DFT results

At the r2SCAN+U level, hexagonal ReMnBr6 in P-62m shows a volume of 32 Å³ per atom.